Computed values

Within rev-vdW-DF2, the band of the Si-H stretch of SiH bonded to Ge and two Si (2 modes per cell) at the reacting site before the step H* + H* → H2(g) (at two bonded surface atoms (Si-H and Ge-H)) on H-covered Si(110) (1.3 nm² cell) (remark: not checked against measurements) is found to have an out-of-plane IR intensity per cell of 20 km/mol.